Compound  Symmetry  System  Method  Remark  Result
Ge5Si  I-4m2  +1.6% biaxial strain in the (001) plane, other dimensions held  B3PW91  doubtful: the k-mesh, or the interpolation on it, may be too coarse  computed lowest direct band-gap energy E_dir 1.051 eV
CsK2As  Fm-3m  -  DD-RSH-CAM  -  computed lowest direct band-gap energy E_dir 1.621 eV
In₃PAsSb  Cm  -  PET-OMat-S (machine-learned potential)  -  Debye characteristic temperature from elastic data 230.0 K
Ag₅Cu₃  P4/mmm  [110] axis strained uniaxially by +0.75%  PET-OMat-S (machine-learned potential)  -  min. optical phonon freq. at Γ (imag. as negative) 46.54 1/cm
HfSb₂  I4/mmm  -  PBEsol  -  electronic DOS in a window of about ±0.2 eV centered on the Fermi energy 0.415 states/eV per atom; average band velocity magnitude at EF 8.388 10⁵ m/s; direction-averaged Drude plasma frequency 6.636 eV; ab-plane unscreened plasma frequency 6.519 eV; unscreened plasma frequency along c 6.862 eV; ρ × λ (directional average) 11.37 10⁻¹⁶ Ω m²
Nb₄Pt  C2/m  -  MACE-MPA-0 (machine-learned potential)  -  enthalpy of formation -0.23 eV/atom
RbKS₅  Cm  under 4.5 GPa pressure  HSE06  -  computed lowest direct band-gap energy E_dir 2.252 eV
CsLiHgSe₂  I4̄m2  -  DD-r²SCANH  -  computed lowest direct band-gap energy E_dir 2.081 eV